LAK on r2SCAN geometries gives an O atom (bonded to 1 Ga and 3 Zn at 1.88 to 2.06 Å) in amorphous phase of In-Ga-Zn-O with 2:1:3 cation stoichiometry (sample 1, generated by quenching, no defect introduced) (remark: such values missed their lab check; a learned potential made the glass) a ¹⁷O quadrupole coupling constant (C_Q) of -1.36 MHz.

LAK on r2SCAN geometries gives an O atom (bonded to 1 In, 1 Ga and 1 Zn; 3.13 Å from the defect) at an O vacancy (charge +2; the missing O was bonded to 1 In and 3 Zn; nearest metals Zn at 2.1 Å, In at 2.2 Å, Zn at 2.7 Å, Zn at 2.8 Å and Ga at 3.3 Å) in InGaZnO4 in a low-density amorphous state at 5.53 g/cm³ (remark: such values missed their lab check; a learned potential made the glass) a ¹⁷O quadrupole coupling constant (C_Q) of 5.43 MHz.